AM05 predicts that Fe11Si (Cmmm) (treated as non-magnetic) (remark: doubtful: it includes the strain energy of another functional's geometry) has a ΔE relative to the FM-initialized calculation of 55.24 meV per Fe atom.
PBEsol+SOC predicts that Fe2Ga2O5 (P-3m1) (treated as non-magnetic) (remark: doubtful: it includes the strain energy of another functional's geometry) has a ΔE relative to the FM-initialized calculation of 967.7 meV per Fe atom.
SOGGA gives Zr4FeN2 (Cmcm) (treated as non-magnetic) (remark: doubtful: it includes the strain energy of another functional's geometry) a ΔE relative to the FM-initialized calculation of 0.58 meV per Fe atom.
DFT-LDA gives NaFe2BiO6 (R3) (collinear AFM, moments changing sign from one (0001) plane to the next) (remark: doubtful: it includes the strain energy of another functional's geometry) a ΔE relative to the FM-initialized calculation of 89.33 meV per Fe atom.
HSE06 hybrid DFT gives Sr3LaTa2Fe2O12 (P1) (collinear AFM, moments changing sign from one (001) plane to the next) (remark: doubtful: it includes the strain energy of another functional's geometry) a ΔE relative to the FM-initialized calculation of 1.09 meV per Fe atom.
SOGGA predicts that La2FePdGe4 (Amm2) (spins alternating (100) planes) (remark: doubtful: it includes the strain energy of another functional's geometry) has a ΔE relative to the FM-initialized calculation of -52.37 meV per Fe atom.
SCAN+rVV10 predicts that ordered Ta0.5Nb0.5Fe2Pt (P4/mmm) (treated as non-magnetic) (remark: doubtful: it includes the strain energy of another functional's geometry) has a ΔE relative to the FM-initialized calculation of 313.7 meV per Fe atom.
r2SCAN+rVV10 gives FeGa2S4 (P-3m1) (spins alternating (10-10) planes) (remark: doubtful: the cells may differ in a second way, such as a distortion that only some of them made, so their differences needn't come from the stated change) a ΔE relative to the FM-initialized calculation of 3.65 meV per Fe atom.
HISS gives Fe4PdPtB4 (P4/m) (spins alternating (001) planes) (remark: doubtful: it includes the strain energy of another functional's geometry) a ΔE relative to the FM-initialized calculation of -51.30 meV per Fe atom.